DFT results

LaCu$_3$Si (space group P4mm) by DFT (PBEsol) -> lowest zone-center optical phonon frequency (negative if imaginary) 71.60 cm⁻¹
Au$_6$ZnCu$_2$ (space group P$\bar{1}$) by r2SCAN meta-GGA -> incompressibility 147 GPa
RuCu$_5$ (space group R32) by TM (remark: doubtful: it includes the strain energy of another functional's geometry) -> heat of formation 0.21 eV atom⁻¹
ZrCo$_2$P$_2$ (space group P$\bar{3}$m1), P = 4.5 GPa by DFT (PBEsol) -> lowest zone-center optical phonon frequency (negative if imaginary) 180.3 cm⁻¹
ordered Mg$_{0.75}$Zn$_{0.25}$S$_{0.75}$Se$_{0.25}$ (space group P3m1) by r2SCAN meta-GGA -> V/N 22.7 Å^3/atom
CuIr3 (space group Cmmm), +2.4% uniaxial strain along [100], other dimensions held by PET-OMat-S (machine-learned potential) (remark: without LO-TO splitting) -> highest Γ-point phonon frequency 198 cm⁻¹
RbNa$_2$SbSeS$_3$ (space group Cm) by DFT (PBEsol) (remark: without LO-TO splitting) -> highest Γ-point phonon frequency 367 cm⁻¹
MgHg$_6$Te$_7$ (space group R3m) by PET-MAD-S 1.6+D3(BJ) (machine-learned potential) (remark: without LO-TO splitting) -> highest Γ-point phonon frequency 268 cm⁻¹